First-principles data

FeOsC8O8 in C2/m was studied in HSE06 (remark: doubtful: it includes the strain energy of another functional's geometry), where its E_mix (ref. OsC4O4 and FeC4O4, both Ibam) equals -0.462 meV per atom.